Computed values

At the r2SCAN meta-GGA level, K2Li4Te5 (Immm, #71) shows a net moment of 0.00 μB per atom.

At the r2SCAN meta-GGA level, ordered NaGa0.5Al0.5SiO4 (P-4, #81) shows a static permittivity of 5.7.

According to r2SCAN+rVV10, CaHIO (P6_3mc, #186) has a calculated band gap of 3.88 eV.

At the r2SCAN meta-GGA level, In10Pt (P4/mmm, #123) shows a density of 8.03 g/cm³, a cohesive energy of 2.82 eV/atom and a states at Fermi level of 0.463 per eV per atom.

According to G0W0 from r2SCAN (with r2SCAN's spin-orbit coupling added), Al2BaI6Te (P-1, #2) has a calculated least direct gap by G0W0 with spin-orbit coupling of 4.86 eV and a calculated excess of the least direct gap over the band gap by G0W0 with spin-orbit coupling of 0.05 eV.

According to r2SCAN+rVV10, Li3Pt2Bi2 (R3m) has a volume of 18.6 Å³ per atom.

At the r2SCAN+rVV10 level, Ba2BrP (R-3m, #166) shows an energy of formation of -1.85 eV per atom.

According to HSE06 hybrid DFT, MgO5Pb2 (Cmcm, #63) has a net moment of 0.00 μB per atom.

At the HSE06 hybrid DFT level, ordered Mg0.5Zn0.5Cl2 (I-4, #82) shows a calculated band gap of 6.01 eV.

According to r2SCAN meta-GGA, SiTa2V (I-42m, #121) has a largest atomic moment of 0.73 μB, a magnetisation of 0.00 T, a size of the spin polarisation at Fermi level of 0.0 % and a lead of parallel spins over the best other order of -26.2 meV per magnetic atom.

According to r2SCAN meta-GGA, K2NiF4-type Ca2GeO4 (I4/mmm, #139) (remark: without LO-TO splitting) has a top optical phonon of 728 cm⁻¹.

At the HSE06 hybrid DFT level, Ba2NF (R-3m) shows a calculated band gap of 1.91 eV.

At the HSE06 hybrid DFT level, InRhCl6 (P312) shows a calculated least direct gap of 3.50 eV.

According to r2SCAN meta-GGA, Ca2Cu2I (P63/mmc) has a calculated band gap of 0.00 eV.

According to linear response in PBEsol, IIr2La2 (R-3m, #166) has an electron-phonon coupling λ of 0.44.

At the r2SCAN meta-GGA level, Ac3Ir (P-3m1) shows an energy above competing phases of 61 meV/atom and a states at Fermi level of 0.93 per eV per atom.